DFT results

PET-OMat-S (machine-learned potential) gives YAgTeS (Cmm2) an atomic volume of 25.6 Å3/atom.